Computed values

| Crystal | System | Theory | Remark | min. Ni-W interatomic distance, d_min [angstrom] | Ni solute Bader net charge [e] | Segregation-induced normal expansion of the grain boundary, relative to the undecorated boundary [angstrom] |
|---|---|---|---|---|---|---|
| Ni-decorated Σ7(321)/[-111] STGB in bcc-W | on W sites, solute coverage 2.66 atoms/nm² | r2SCAN | the solute changed the boundary's structure | 2.44 | -0.57 | -0.22 |